{"formula": "Cl-adsorbed Mo(110) (θ = 3.6 Cl/nm², initially adsorbate-free surface)", "case": "reaction HCl(g) → Cl(surface) + 1/2 H2(g), A = 0.84 nm² per surface cell", "xc": "RPBE//r²SCAN+rVV10", "remark": "r2SCAN+rVV10 missed its lab check", "mean reaction energy (from zero up to this coverage) [eV]": -1.65}
{"formula": "F-adsorbed Ir(111) (θ = 1.3 F/nm², initially adsorbate-free surface)", "case": "reaction F(g) → F(surface), A = 0.76 nm² per surface cell", "xc": "rev-vdW-DF2//r²SCAN+rVV10", "remark": "r2SCAN+rVV10 missed its lab check", "mean reaction energy (from zero up to this coverage) [eV]": -3.63}
{"formula": "initially bare cubic TaN(100), after adsorbing 10.4 Cl per nm²", "case": "reaction Cl(g) → Cl(surface), 0.77 nm² cell", "xc": "rev-vdW-DF2//r²SCAN+rVV10", "remark": "not checked against measurements; a rebuilt layer, which a real surface needn't reach; r2SCAN+rVV10's magnetism here may be an artefact; the slab may be too thin; the starting surface has a lower form", "mean reaction energy (from zero up to this coverage) [eV]": -3.76}
{"formula": "bare buckled-dimer Si(100), p(2×2) cell, following chlorine adsorption to 1.7 × 10¹⁴ cm⁻²", "case": "reaction HCl(g) → Cl(surface) + 1/2 H2(g), A = 1.18 nm² per surface cell", "xc": "HSE06//r²SCAN+rVV10", "remark": "r2SCAN+rVV10 missed its lab check on metals", "mean reaction energy (from zero up to this coverage) [eV]": -1.69}
{"formula": "Br-adsorbed Ag(100) (θ = 12.0 Br/nm², initially adsorbate-free surface)", "case": "reaction 1/2 Br2(g) → Br(surface), A = 1.33 nm² per surface cell", "xc": "RPBE//r²SCAN+rVV10", "remark": "r2SCAN+rVV10 missed its lab check; a rebuilt layer, which a real surface needn't reach", "mean reaction energy (from zero up to this coverage) [eV]": -0.83, "mean reaction energy (from 9.0 per nm² up to this coverage) [eV]": -0.59}
{"formula": "pristine rutile TiO₂(110) after substitution of 2 Cl for each of 1.7 O/nm²", "case": "reaction O(surface) + Cl2(g) → 2 Cl(surface) + 1/2 O2(g), A = 1.15 nm² per surface cell", "xc": "r²SCAN+rVV10", "remark": "not checked against measurements; a rebuilt layer, which a real surface needn't reach; sensitive to the slab's thickness", "mean reaction energy (from zero up to this coverage) [eV]": -0.71}
{"formula": "H-adsorbed Cu(110) (θ = 5.6 H/nm², initially adsorbate-free surface)", "case": "reaction H(g) → H(surface), A = 0.72 nm² per surface cell", "xc": "rev-vdW-DF2//r²SCAN+rVV10", "remark": "r2SCAN+rVV10 missed its lab check", "mean reaction energy (from zero up to this coverage) [eV]": -2.59}
{"formula": "bare buckled-dimer Ge(100), p(2×2) cell, following bromine adsorption to 7.8 × 10¹⁴ cm⁻²", "case": "reaction Br(g) → Br(surface), A = 1.28 nm² per surface cell", "xc": "rev-vdW-DF2//r²SCAN+rVV10", "remark": "r2SCAN+rVV10 missed its lab check on metals; a rebuilt layer, which a real surface needn't reach", "mean reaction energy (from zero up to this coverage) [eV]": -2.72}
{"formula": "(0001) surface of AlN, three quarters of its topmost aluminum atoms capped by NH₂ and the remainder by NH₃, after exchanging 6.0 NH₂ per square nanometer for bromine", "case": "reaction NH2(surface) + HBr(g) → Br(surface) + NH3(g), A = 1.00 nm² per surface cell", "xc": "RPA@PBEsol//r²SCAN+rVV10", "remark": "not checked against measurements; a rebuilt layer, which a real surface needn't reach; the polar slab has an unscreened field", "mean reaction energy (from zero up to this coverage) [eV]": -0.71}
{"formula": "hydroxylated α-Al₂O₃(0001) at 15.3 bridging OH per 100 Å², after replacing 0.7 OH per 100 Å² by Br", "case": "reaction OH(surface) + HBr(g) → Br(surface) + H2O(g), A = 1.37 nm² per surface cell", "xc": "rev-vdW-DF2//r²SCAN+rVV10", "remark": "not checked against measurements", "mean reaction energy (from zero up to this coverage) [eV]": 0.30}
{"formula": "HCl-adsorbed α-quartz SiO₂(0001) (4.9 molecules/nm², initially bare with Si–O–Si termination)", "case": "reaction HCl(g) → HCl(surface, split or whole), A = 1.44 nm² per surface cell", "xc": "HSE06//r²SCAN+rVV10", "remark": "not checked against measurements; a rebuilt layer, which a real surface needn't reach", "mean reaction energy (from zero up to this coverage) [eV]": -0.54, "mean reaction energy (from 3.5 per nm² up to this coverage) [eV]": -0.58}
{"formula": "surface formed by adsorbing HF on bare InP(110) at an areal density of 2.0 nm⁻²", "case": "reaction HF(g) → HF(surface, split or whole), A = 1.47 nm² per surface cell", "xc": "RPBE//r²SCAN+rVV10", "remark": "r2SCAN+rVV10 missed its lab check on metals; a rebuilt layer, which a real surface needn't reach", "mean reaction energy (from zero up to this coverage) [eV]": -0.68, "mean reaction energy (from 0.7 per nm² up to this coverage) [eV]": -0.73}
{"formula": "initially bare a-InGaZnO₄ after replacement of 6.0 O/nm² with F (2 F per O replaced)", "case": "reaction O(surface) + F2(g) → 2 F(surface) + 1/2 O2(g), A = 1.16 nm² per surface cell", "xc": "RPBE//r²SCAN+rVV10", "remark": "not checked against measurements; one patch of a glass that a learned potential made", "mean reaction energy (from zero up to this coverage) [eV]": -4.24}
{"formula": "N-adsorbed Al(110) (θ = 17.8 N/nm², initially adsorbate-free surface)", "case": "reaction N(g) → N(surface), A = 0.90 nm² per surface cell", "xc": "RPBE//r²SCAN+rVV10", "remark": "r2SCAN+rVV10 missed its lab check; a rebuilt layer, which a real surface needn't reach", "mean reaction energy (from zero up to this coverage) [eV]": -6.73}
{"formula": "initially clean m-ZrO₂(1̄11) after O → 2 Cl exchange at 5.3 O sites per nm²", "case": "reaction O(surface) + 2 HCl(g) → 2 Cl(surface) + H2O(g), A = 1.33 nm² per surface cell", "xc": "rev-vdW-DF2//r²SCAN+rVV10", "remark": "not checked against measurements; a rebuilt layer, which a real surface needn't reach", "mean reaction energy (from zero up to this coverage) [eV]": -0.99, "mean reaction energy (from 3.0 per nm² up to this coverage) [eV]": -0.19}
{"formula": "Cl-adsorbed Pd(110) (θ = 7.0 Cl/nm², initially adsorbate-free surface)", "case": "reaction HCl(g) → Cl(surface) + 1/2 H2(g), A = 0.86 nm² per surface cell", "xc": "r²SCAN+rVV10", "remark": "this method missed its lab check; its electronic state is in doubt; r2SCAN+rVV10's magnetism here may be an artefact", "mean reaction energy (from zero up to this coverage) [eV]": -1.04}
{"formula": "amorphous HfO₂ with an initial OH density of 6.7 × 10¹⁴ cm⁻², after adsorbing 1.7 × 10¹⁴ HCl cm⁻²", "case": "reaction HCl(g) → HCl(surface, split or whole), A = 1.20 nm² per surface cell", "xc": "RPBE//r²SCAN+rVV10", "remark": "not checked against measurements; one patch of a glass that a learned potential made", "mean reaction energy (from zero up to this coverage) [eV]": -0.76, "mean reaction energy (from 0.8 per nm² up to this coverage) [eV]": -0.99}
{"formula": "Cl/ML-MoS₂ at 8.6 Cl per nm²", "case": "reaction 1/2 Cl2(g) → Cl(surface), A = 1.40 nm² per surface cell", "xc": "rev-vdW-DF2//r²SCAN+rVV10", "remark": "not checked against measurements; a rebuilt layer, which a real surface needn't reach", "mean reaction energy (from zero up to this coverage) [eV]": 0.08, "mean reaction energy (from 2.9 per nm² up to this coverage) [eV]": -0.14}
{"formula": "hydroxylated β-Ga2O3(010), with 5.8 terminal OH and 5.8 bridging OH per nm², after adsorbing 4.4 HCl per nm²", "case": "reaction HCl(g) → HCl(surface, split or whole), 1.37 nm² cell", "xc": "HSE06//r²SCAN+rVV10", "remark": "not checked against measurements", "mean reaction energy (from zero up to this coverage) [eV]": -0.94, "mean reaction energy (from 2.9 per nm² up to this coverage) [eV]": -0.58}
{"formula": "Si0.5Ge0.5(100), with OH on each dimer's Si and H on its Ge, on alternate sides of the row, after replacing 0.8 OH per nm² by Cl", "case": "reaction OH(surface) + HCl(g) → Cl(surface) + H2O(g), A = 1.23 nm² per surface cell", "xc": "RPBE//r²SCAN+rVV10", "remark": "r2SCAN+rVV10 missed its lab check on metals; one random arrangement of the alloy", "mean reaction energy (from zero up to this coverage) [eV]": -0.25}
{"formula": "initially clean wurtzite ZnO (101̄0) with 8.9 O per nm² replaced by F at 2 F per O", "case": "reaction O(surface) + F2(g) → 2 F(surface) + 1/2 O2(g), A = 1.34 nm² per surface cell", "xc": "RPBE//r²SCAN+rVV10", "remark": "not checked against measurements", "mean reaction energy (from zero up to this coverage) [eV]": -4.12}
{"formula": "initially bare diamond(100), with symmetric dimers (2×1), after adsorbing 7.9 O per nm²", "case": "reaction O(g) → O(surface), 1.01 nm² cell", "xc": "HSE06//r²SCAN+rVV10", "remark": "r2SCAN+rVV10 missed its lab check on metals; a rebuilt layer, which a real surface needn't reach; r2SCAN+rVV10's magnetism here may be an artefact", "mean reaction energy (from zero up to this coverage) [eV]": -5.45}
{"formula": "fluorinated rutile SnO2(110), with 4.7 terminal F and 4.7 bridging F per nm², after replacing 0.8 O per nm² by 2 F each", "case": "reaction O(surface) + 2 HF(g) → 2 F(surface) + H2O(g), 1.29 nm² cell", "xc": "rev-vdW-DF2//r²SCAN+rVV10", "remark": "not checked against measurements; a rebuilt layer, which a real surface needn't reach; sensitive to the slab's thickness", "mean reaction energy (from zero up to this coverage) [eV]": 0.10}
{"formula": "H-adsorbed Ru(0001) (θ = 4.0 H/nm², initially adsorbate-free surface)", "case": "reaction H(g) → H(surface), A = 0.76 nm² per surface cell", "xc": "r²SCAN+rVV10", "remark": "this method missed its lab check", "mean reaction energy (from zero up to this coverage) [eV]": -3.05}
{"formula": "GaN(0001), with OH on three in four of the top Ga atoms and H2O on the rest, after replacing 5.7 OH per nm² by F", "case": "reaction OH(surface) + 1/2 F2(g) → F(surface) + 1/2 O2(g) + 1/2 H2(g), 1.05 nm² cell", "xc": "RPBE//r²SCAN+rVV10", "remark": "not checked against measurements; the polar slab has an unscreened field; the starting surface has a lower form", "mean reaction energy (from zero up to this coverage) [eV]": -0.70}
{"formula": "initially unpassivated RuAl(110) with bromine adsorbed to an areal density of 12.0 atoms/nm²", "case": "reaction HBr(g) → Br(surface) + 1/2 H2(g), A = 1.00 nm² per surface cell", "xc": "rev-vdW-DF2//r²SCAN+rVV10", "remark": "r2SCAN+rVV10 missed its lab check; a rebuilt layer, which a real surface needn't reach; r2SCAN+rVV10's magnetism here may be an artefact", "mean reaction energy (from zero up to this coverage) [eV]": -1.16}
{"formula": "H-adsorbed W(110) (θ = 14.2 H/nm², initially adsorbate-free surface)", "case": "reaction 1/2 H2(g) → H(surface), A = 0.85 nm² per surface cell", "xc": "RPBE//r²SCAN+rVV10", "remark": "r2SCAN+rVV10 missed its lab check", "mean reaction energy (from zero up to this coverage) [eV]": -0.58, "mean reaction energy (from 10.6 per nm² up to this coverage) [eV]": -0.51}
{"formula": "initially unpassivated NiAl(110) with nitrogen adsorbed to an areal density of 17.3 atoms/nm²", "case": "reaction N(g) → N(surface), A = 0.92 nm² per surface cell", "xc": "r²SCAN+rVV10", "remark": "this method missed its lab check; a rebuilt layer, which a real surface needn't reach", "mean reaction energy (from zero up to this coverage) [eV]": -5.38}
{"formula": "MgO(100) from a bare start, with 8.5 O per nm² substituted, each by 2 F", "case": "reaction O(surface) + 2 HF(g) → 2 F(surface) + H2O(g), A = 1.41 nm² per surface cell", "xc": "HSE06//r²SCAN+rVV10", "remark": "not checked against measurements; a rebuilt layer, which a real surface needn't reach", "mean reaction energy (from zero up to this coverage) [eV]": -2.20, "mean reaction energy (from 5.7 per nm² up to this coverage) [eV]": -2.15}
{"formula": "surface formed by adsorbing HF on bare GaAs(110) at an areal density of 6.7 nm⁻²", "case": "reaction HF(g) → HF(surface, split or whole), A = 1.35 nm² per surface cell", "xc": "RPA@PBEsol//r²SCAN+rVV10", "remark": "r2SCAN+rVV10 missed its lab check on metals", "mean reaction energy (from zero up to this coverage) [eV]": -0.74}
{"formula": "initially unpassivated TiN(100) with fluorine adsorbed to an areal density of 8.4 atoms/nm²", "case": "reaction F(g) → F(surface), A = 0.71 nm² per surface cell", "xc": "rev-vdW-DF2//r²SCAN+rVV10", "remark": "not checked against measurements", "mean reaction energy (from zero up to this coverage) [eV]": -5.24}
{"formula": "reconstructed hydroxylated hexagonal La₂O₃(0001) with OH groups after adsorption of 5.0 HCl/nm²", "case": "reaction HCl(g) → HCl(surface, split or whole), A = 1.20 nm² per surface cell", "xc": "RPBE//r²SCAN+rVV10", "remark": "not checked against measurements; a rebuilt layer, which a real surface needn't reach", "mean reaction energy (from zero up to this coverage) [eV]": -1.33, "mean reaction energy (from 3.3 per nm² up to this coverage) [eV]": -0.77}